Calculated properties

[DFT (LDA)] CuAsO2 in Immm, at 4 GPa (remark: doubtful: it includes the strain energy of another functional's geometry): relative enthalpy ΔH vs. the P3m1 polymorph = -103.8 meV atom⁻¹
[PET-OMat-S (machine-learned potential)] MoRe in Pm-3m, at 16 GPa: relative enthalpy ΔH vs. the P3m1 polymorph = -109.5 meV atom⁻¹